Relaxed structures from a DFT study of interstitial Cu at the Ga core of the perfect 60° dislocation in GaAs (F-43m)

They can include metastable forms and reference structures, such as a clean host or a free molecule. Learned potentials proposed many of the starting structures, and made any amorphous part.

The defect in the dipole's cell (As288CuGa288, charge -2, net moment 1 μB), relaxed in r2SCAN:
577
Lattice="18.9511 -19.7375 -0.8986 22.6495 19.7375 0.508 0 0 16.0337" pbc="T T T"
As 24.798 -0.445 -0.188
As 23.042 -3.696 0.032
Ga 18.337 -2.884 0.005
As 16.1 -3.758 0.087
Ga 25.379 -2.886 0.116
As 20.647 -16.858 0.198
Ga 23.025 -16.019 0.199
As 23.191 -13.552 0.232
As 25.614 -10.257 0.235
Ga 20.926 -9.449 0.223
As 20.876 -6.99 0.166
As 27.975 -6.876 0.232
Ga 16.267 -6.199 0.222
Ga 23.185 -6.159 0.156
Ga 16.116 -16.046 0.254
As 16.27 -13.591 0.315
Ga 18.573 -12.744 0.259
Ga 25.555 -12.747 0.252
As 18.621 -10.289 0.262
Ga 27.958 -9.391 0.279
Ga 30.316 -5.882 0.28
As 30.317 -3.355 0.335
Ga 14.067 -9.487 0.379
As 14.012 -7.065 0.385
Ga 11.647 -3.026 0.411
Ga 32.835 -2.794 0.428
As 11.138 -0.651 0.386
As 11.785 -10.293 0.503
Ga 9.474 -6.376 0.615
As 33.645 -0.397 0.594
As 40.455 -0.441 0.633
Ga 35.995 0.409 0.635
As 7.161 -7.054 0.719
As 9.472 -3.993 0.739
As 36.462 2.846 0.815
Ga 5.174 -2.856 0.868
Ga 34.441 7.038 0.949
Ga 1.214 0.441 1.03
Ga 32.123 3.985 0.984
As 32.128 6.372 1.049
As 5.714 -0.439 1.065
Ga 8.138 0.332 1.064
Ga 30.235 0.893 1.052
As 8.821 2.747 1.137
As 29.854 3.266 1.213
Ga 29.81 10.274 1.159
Ga 11.356 3.46 1.269
As 11.312 6.012 1.255
Ga 13.649 6.936 1.334
Ga 27.544 7.088 1.258
As 13.655 9.455 1.282
As 27.512 9.507 1.264
Ga 16.002 10.275 1.348
As 16.067 12.758 1.345
Ga 25.331 13.591 1.335
Ga 25.433 3.745 1.429
As 18.401 6.149 1.415
As 25.298 6.193 1.362
Ga 20.707 6.98 1.411
As 20.667 9.442 1.377
Ga 22.971 10.281 1.352
As 23.028 12.738 1.373
Ga 18.425 13.552 1.385
As 18.634 16.014 1.436
As 25.507 16.043 1.41
Ga 21.003 16.86 1.449
As 16.247 2.833 1.472
As 23.195 2.862 1.523
Ga 18.551 3.683 1.505
As 14.442 -0.547 1.55
Ga 16.672 0.383 1.678
As 21.347 -0.446 1.766
As 28.19 -0.332 1.819
Ga 23.603 0.421 1.765
As 19.517 -3.721 2.031
Ga 21.799 -2.891 1.998
As 26.766 -3.543 2.106
Ga 14.932 -2.935 2.074
As 17.202 -16.888 2.243
Ga 19.533 -16.023 2.21
Ga 22.038 -12.726 2.236
As 22.097 -10.261 2.227
Ga 24.429 -9.424 2.226
As 17.415 -7.025 2.226
As 24.41 -6.951 2.167
Ga 19.695 -6.177 2.162
Ga 26.726 -6.014 2.193
As 19.708 -13.565 2.254
Ga 15.154 -12.76 2.333
As 29.119 -10.298 2.298
Ga 17.472 -9.474 2.272
As 31.478 -6.859 2.306
Cu 29.081 -2.552 2.284
As 15.187 -10.319 2.367
Ga 12.868 -6.275 2.407
Ga 33.856 -6.107 2.444
As 12.75 -3.861 2.395
Ga 10.633 -9.533 2.531
As 34.015 -3.632 2.472
Ga 36.446 -2.876 2.541
Ga 32.53 0.625 2.512
As 10.612 -7.133 2.592
As 37.033 -0.454 2.639
Ga 39.386 0.409 2.648
Ga 6.074 -6.211 2.748
As 6.162 -3.778 2.847
Ga 8.464 -3.097 2.786
Ga 35.4 3.722 2.834
As 33.094 2.998 2.937
As 35.512 6.161 2.926
As 2.281 -0.414 3.033
As 9.052 -0.729 3.091
Ga 4.655 0.439 3.068
As 5.205 2.868 3.1
Ga 7.652 3.629 3.135
Ga 30.975 7.102 3.084
As 30.959 9.507 3.141
As 7.76 6.122 3.161
As 28.69 6.326 3.249
Ga 10.138 6.912 3.237
As 12.665 2.707 3.313
Ga 28.729 3.915 3.263
Ga 26.387 10.311 3.285
Ga 12.487 10.352 3.263
As 26.424 12.746 3.325
Ga 30.251 -0.512 3.351
Ga 13.146 0.235 3.432
Ga 14.986 3.638 3.432
As 14.875 6.125 3.361
As 21.874 6.159 3.423
Ga 17.205 6.966 3.405
Ga 24.153 7.007 3.372
As 17.179 9.442 3.362
As 24.107 9.458 3.35
Ga 19.508 10.262 3.381
As 19.574 12.727 3.389
Ga 21.901 13.563 3.387
As 22.104 16.022 3.446
Ga 24.437 16.89 3.43
As 19.757 2.853 3.535
As 26.554 2.942 3.457
Ga 22.032 3.701 3.512
As 17.89 -0.452 3.732
Ga 20.151 0.403 3.73
As 24.78 -0.436 3.805
Ga 26.989 0.525 3.773
As 23.017 -3.704 4.034
Ga 18.335 -2.888 4.013
Ga 25.341 -2.886 3.981
Ga 23.181 -6.165 4.148
As 16.097 -3.763 4.096
As 20.645 -16.858 4.207
Ga 23.024 -16.02 4.208
As 23.19 -13.553 4.239
As 25.612 -10.259 4.239
Ga 20.923 -9.453 4.228
As 20.872 -6.994 4.174
As 27.967 -6.883 4.212
Ga 16.262 -6.206 4.23
As 30.39 -3.365 4.211
Ga 16.1 -16.048 4.253
As 16.265 -13.594 4.322
Ga 18.568 -12.747 4.264
Ga 25.554 -12.749 4.258
As 18.618 -10.292 4.27
Ga 27.959 -9.398 4.28
Ga 30.318 -5.941 4.287
Ga 14.056 -9.502 4.386
As 14.006 -7.076 4.393
Ga 11.647 -3.026 4.42
As 11.14 -0.652 4.393
As 11.773 -10.319 4.509
Ga 32.9 -2.74 4.501
Ga 9.473 -6.377 4.623
As 33.552 -0.311 4.581
Ga 35.932 0.417 4.627
As 7.161 -7.056 4.728
As 9.473 -3.993 4.747
As 40.447 -0.441 4.653
As 36.444 2.846 4.817
Ga 5.174 -2.857 4.877
Ga 1.208 0.441 5.043
Ga 32.084 3.907 4.991
Ga 34.42 7.006 4.951
As 5.716 -0.44 5.074
Ga 8.14 0.331 5.072
As 8.822 2.747 5.144
As 32.109 6.308 5.051
As 29.862 3.039 5.185
Ga 29.81 10.272 5.169
Ga 11.356 3.459 5.277
As 11.313 6.011 5.261
Ga 13.649 6.935 5.34
Ga 27.549 7.083 5.272
As 13.655 9.455 5.286
As 27.514 9.502 5.276
Ga 25.332 13.588 5.347
As 18.401 6.148 5.424
As 25.297 6.199 5.38
Ga 20.707 6.979 5.423
As 20.667 9.441 5.386
Ga 16.002 10.276 5.356
Ga 22.971 10.28 5.362
As 23.029 12.737 5.382
As 16.068 12.76 5.351
Ga 18.425 13.555 5.396
As 18.627 16.017 5.444
As 25.508 16.041 5.42
As 16.248 2.832 5.481
As 23.189 2.858 5.539
Ga 18.552 3.682 5.514
Ga 25.419 3.753 5.454
Ga 20.998 16.86 5.458
As 14.442 -0.549 5.56
Ga 16.671 0.381 5.688
Ga 30.261 0.666 5.667
As 21.344 -0.446 5.781
Ga 23.601 0.413 5.768
As 28.125 -0.371 5.874
As 19.516 -3.722 6.041
Ga 21.796 -2.888 6.004
As 26.601 -3.662 6.075
Ga 14.932 -2.937 6.082
Ga 28.95 -2.757 6.132
As 17.188 -16.889 6.246
Ga 19.524 -16.027 6.216
Ga 22.032 -12.733 6.243
As 22.089 -10.27 6.235
Ga 24.421 -9.447 6.233
As 17.415 -7.024 6.235
As 24.388 -6.976 6.172
Ga 19.695 -6.178 6.169
Ga 26.72 -6.127 6.199
As 19.702 -13.568 6.261
Ga 15.159 -12.753 6.34
As 29.119 -10.303 6.303
Ga 17.472 -9.472 6.279
As 31.484 -6.876 6.322
As 15.188 -10.314 6.375
Ga 12.867 -6.28 6.415
As 12.75 -3.865 6.402
Ga 10.63 -9.543 6.537
Ga 33.864 -6.118 6.453
As 34.044 -3.639 6.503
As 10.61 -7.141 6.598
Ga 36.464 -2.87 6.561
As 36.979 -0.438 6.645
Ga 32.496 0.65 6.623
Ga 39.353 0.412 6.658
Ga 6.075 -6.213 6.757
Ga 8.464 -3.099 6.794
Ga 35.413 3.745 6.841
As 6.162 -3.78 6.855
As 35.518 6.176 6.934
As 2.283 -0.414 7.04
As 33.126 3.014 6.956
As 9.052 -0.731 7.099
Ga 4.657 0.439 7.075
As 5.205 2.868 7.108
Ga 7.653 3.628 7.143
Ga 30.979 7.08 7.084
As 30.958 9.489 7.144
Ga 28.757 3.852 7.204
As 7.759 6.12 7.168
As 28.703 6.274 7.241
Ga 10.138 6.906 7.244
As 12.664 2.705 7.321
Ga 12.49 10.335 7.273
Ga 26.391 10.302 7.298
As 26.426 12.74 7.335
Ga 13.145 0.233 7.441
Ga 14.985 3.637 7.44
As 14.874 6.123 7.369
As 21.875 6.156 7.435
Ga 17.203 6.964 7.412
Ga 24.153 7.009 7.387
As 17.179 9.44 7.369
As 24.108 9.458 7.362
Ga 19.507 10.261 7.388
As 19.575 12.725 7.397
Ga 21.901 13.564 7.395
Ga 24.436 16.892 7.436
As 19.757 2.853 7.549
As 26.57 2.914 7.464
Ga 22.033 3.698 7.529
As 22.104 16.021 7.452
As 17.891 -0.451 7.743
Ga 20.152 0.404 7.745
As 24.771 -0.443 7.836
Ga 26.98 0.498 7.814
As 23.016 -3.713 8.042
Ga 18.336 -2.887 8.024
Ga 25.331 -2.877 8.043
As 16.098 -3.762 8.106
As 20.641 -16.859 8.212
Ga 23.021 -16.023 8.215
As 23.186 -13.556 8.247
As 25.607 -10.269 8.249
Ga 20.922 -9.455 8.237
As 20.871 -6.996 8.182
As 27.961 -6.915 8.232
Ga 16.264 -6.204 8.239
Ga 23.182 -6.174 8.162
As 30.338 -3.433 8.224
Ga 16.1 -16.049 8.263
As 16.263 -13.593 8.33
Ga 25.552 -12.758 8.267
Ga 18.567 -12.748 8.273
As 18.616 -10.292 8.278
Ga 27.956 -9.427 8.292
Ga 30.308 -5.98 8.298
Ga 14.06 -9.496 8.394
As 14.008 -7.072 8.402
Ga 11.647 -3.03 8.427
As 11.14 -0.655 8.401
As 11.777 -10.309 8.518
Ga 32.88 -2.748 8.489
Ga 9.473 -6.382 8.63
As 33.486 -0.321 8.632
As 7.161 -7.064 8.734
As 40.441 -0.44 8.651
Ga 35.896 0.424 8.652
As 9.472 -3.997 8.755
As 36.439 2.852 8.828
Ga 5.175 -2.856 8.883
Ga 1.206 0.441 9.047
Ga 32.121 3.93 9.002
Ga 34.429 7.019 8.962
As 5.718 -0.439 9.08
Ga 8.14 0.331 9.08
As 32.12 6.327 9.064
As 8.821 2.746 9.152
As 29.877 3.113 9.216
Ga 29.811 10.262 9.173
Ga 11.355 3.457 9.285
As 11.312 6.008 9.27
Ga 13.65 6.928 9.35
Ga 27.566 7.042 9.272
As 13.657 9.446 9.297
As 27.522 9.472 9.279
Ga 25.331 13.594 9.35
As 18.399 6.147 9.432
As 25.304 6.185 9.387
Ga 20.705 6.978 9.43
As 20.666 9.44 9.393
Ga 16.004 10.268 9.364
Ga 22.968 10.282 9.369
As 23.029 12.739 9.389
As 16.073 12.752 9.36
Ga 18.43 13.552 9.404
As 25.509 16.044 9.424
As 16.245 2.832 9.491
Ga 18.549 3.681 9.524
Ga 25.443 3.739 9.466
As 18.639 16.015 9.456
Ga 21.006 16.86 9.467
As 14.441 -0.548 9.568
As 23.205 2.854 9.551
Ga 16.669 0.382 9.698
As 21.347 -0.447 9.799
As 28.261 -0.369 9.83
Ga 23.604 0.41 9.801
Ga 21.802 -2.888 10.021
Ga 30.265 0.883 10.05
As 19.521 -3.721 10.051
As 26.609 -3.654 10.105
Ga 14.932 -2.936 10.092
Ga 19.528 -16.025 10.224
As 22.091 -10.268 10.244
Ga 24.424 -9.447 10.244
As 17.418 -7.02 10.244
As 24.391 -6.974 10.185
Ga 19.698 -6.176 10.18
Ga 26.724 -6.131 10.216
Ga 28.965 -2.778 10.169
As 17.193 -16.887 10.254
As 19.704 -13.566 10.269
Ga 22.034 -12.732 10.252
As 29.118 -10.312 10.317
Ga 17.477 -9.467 10.288
As 31.479 -6.887 10.332
Ga 15.168 -12.743 10.351
As 15.193 -10.307 10.384
Ga 12.868 -6.277 10.424
As 12.75 -3.863 10.412
Ga 10.633 -9.538 10.547
Ga 33.861 -6.13 10.457
As 34.029 -3.65 10.493
As 10.611 -7.137 10.607
Ga 36.46 -2.874 10.562
As 36.986 -0.442 10.642
Ga 39.362 0.413 10.659
Ga 32.576 0.695 10.706
Ga 6.075 -6.212 10.761
Ga 8.464 -3.098 10.801
As 6.162 -3.779 10.862
Ga 35.441 3.768 10.859
As 35.528 6.194 10.947
As 2.285 -0.414 11.043
As 33.155 3.058 10.982
As 9.052 -0.73 11.106
Ga 4.658 0.438 11.081
As 5.204 2.867 11.115
Ga 30.987 7.09 11.099
Ga 7.652 3.625 11.151
As 7.758 6.117 11.178
As 30.96 9.497 11.155
As 12.663 2.706 11.33
Ga 28.781 3.858 11.282
As 28.714 6.28 11.271
Ga 10.138 6.9 11.254
Ga 12.49 10.326 11.281
Ga 26.389 10.309 11.287
As 26.425 12.745 11.334
Ga 13.144 0.235 11.449
Ga 14.983 3.637 11.45
As 14.874 6.122 11.379
As 21.875 6.156 11.439
Ga 17.203 6.962 11.421
Ga 24.152 7.008 11.388
As 17.18 9.436 11.377
As 24.108 9.458 11.365
Ga 19.508 10.259 11.396
As 19.579 12.722 11.404
Ga 21.904 13.563 11.402
Ga 24.442 16.891 11.444
As 26.595 2.901 11.475
Ga 22.036 3.698 11.534
As 22.112 16.02 11.459
As 19.759 2.854 11.555
As 17.887 -0.451 11.752
As 24.836 -0.434 11.839
Ga 20.148 0.404 11.757
Ga 27.074 0.483 11.808
Ga 18.339 -2.886 12.034
As 16.1 -3.76 12.114
As 23.027 -3.705 12.056
Ga 25.346 -2.874 12.087
As 20.644 -16.858 12.221
Ga 23.023 -16.022 12.223
Ga 20.926 -9.451 12.247
As 20.876 -6.991 12.192
As 27.962 -6.91 12.248
Ga 16.264 -6.202 12.248
Ga 23.187 -6.168 12.178
As 30.343 -3.433 12.245
Ga 16.115 -16.045 12.276
As 16.271 -13.589 12.34
As 23.187 -13.555 12.257
Ga 25.552 -12.756 12.277
Ga 18.574 -12.744 12.283
As 18.621 -10.288 12.287
As 25.608 -10.267 12.26
Ga 27.956 -9.423 12.304
Ga 30.313 -5.981 12.312
Ga 14.061 -9.494 12.404
As 14.009 -7.07 12.41
Ga 11.647 -3.026 12.436
As 11.139 -0.652 12.41
As 11.778 -10.307 12.528
Ga 32.887 -2.778 12.496
Ga 9.474 -6.376 12.639
As 33.553 -0.359 12.642
As 7.161 -7.053 12.741
As 40.452 -0.441 12.65
Ga 35.95 0.424 12.667
As 9.472 -3.992 12.763
As 36.457 2.857 12.841
Ga 5.176 -2.857 12.892
Ga 32.104 3.929 13.027
Ga 34.428 7.02 12.976
As 5.716 -0.44 13.088
Ga 8.139 0.331 13.088
Ga 1.212 0.442 13.051
As 32.117 6.328 13.08
As 8.82 2.746 13.162
Ga 29.811 10.275 13.179
As 29.899 3.029 13.284
Ga 11.355 3.458 13.295
As 11.311 6.009 13.282
Ga 27.545 7.096 13.261
As 13.655 9.448 13.309
As 27.512 9.512 13.277
As 18.4 6.149 13.44
As 25.303 6.191 13.385
Ga 13.649 6.93 13.359
Ga 20.706 6.979 13.437
As 20.668 9.44 13.402
Ga 16.004 10.266 13.37
Ga 22.971 10.282 13.376
As 16.073 12.747 13.364
As 23.03 12.738 13.398
Ga 18.43 13.549 13.408
Ga 25.333 13.589 13.358
As 25.51 16.041 13.434
As 16.246 2.833 13.498
Ga 18.55 3.683 13.531
Ga 25.445 3.741 13.464
As 18.642 16.011 13.455
Ga 21.008 16.859 13.47
As 14.44 -0.546 13.576
As 23.207 2.857 13.553
Ga 16.668 0.383 13.706
As 21.359 -0.443 13.794
Ga 23.622 0.413 13.796
As 28.298 -0.383 13.855
Ga 21.81 -2.885 14.036
As 19.527 -3.717 14.059
As 26.63 -3.641 14.136
Ga 14.932 -2.933 14.099
Ga 19.534 -16.024 14.235
As 24.395 -6.967 14.199
Ga 19.7 -6.172 14.189
Ga 26.728 -6.114 14.238
Ga 29.014 -2.792 14.248
As 17.201 -16.887 14.266
As 19.707 -13.565 14.28
Ga 22.037 -12.729 14.262
As 22.093 -10.265 14.254
As 29.117 -10.301 14.33
Ga 17.48 -9.464 14.297
Ga 24.425 -9.439 14.255
As 17.42 -7.017 14.252
Ga 15.175 -12.739 14.359
As 15.196 -10.303 14.393
As 31.477 -6.872 14.352
Ga 12.87 -6.273 14.432
As 12.751 -3.86 14.42
Ga 30.277 0.839 14.404
Ga 33.862 -6.132 14.459
As 34.049 -3.66 14.497
Ga 10.637 -9.529 14.555
As 10.613 -7.129 14.616
Ga 36.469 -2.881 14.563
As 37.031 -0.453 14.648
Ga 39.388 0.412 14.664
Ga 32.694 0.681 14.696
Ga 6.075 -6.211 14.772
Ga 8.464 -3.097 14.811
As 6.162 -3.778 14.872
Ga 35.457 3.773 14.872
As 33.17 3.066 14.991
As 35.536 6.199 14.957
As 9.051 -0.729 15.116
As 2.284 -0.414 15.052
Ga 4.657 0.438 15.09
As 5.205 2.868 15.124
Ga 30.981 7.114 15.102
Ga 7.652 3.628 15.16
Ga 28.763 3.972 15.227
As 7.759 6.12 15.188
As 30.962 9.517 15.162
As 12.664 2.707 15.338
As 28.687 6.367 15.254
Ga 10.137 6.908 15.264
Ga 12.488 10.343 15.29
Ga 26.388 10.31 15.304
As 26.425 12.745 15.348
As 14.874 6.125 15.388
As 21.875 6.158 15.446
Ga 17.204 6.965 15.43
Ga 24.154 7.008 15.392
As 17.179 9.441 15.388
As 24.108 9.458 15.373
Ga 19.508 10.261 15.404
As 19.576 12.725 15.413
Ga 21.902 13.564 15.411
Ga 13.144 0.235 15.458
As 26.603 2.937 15.469
Ga 14.984 3.639 15.458
Ga 22.033 3.7 15.536
As 22.106 16.022 15.469
Ga 24.439 16.89 15.453
As 19.758 2.854 15.56
Ga 27.004 0.507 15.732
As 17.892 -0.449 15.755
Ga 20.154 0.405 15.756
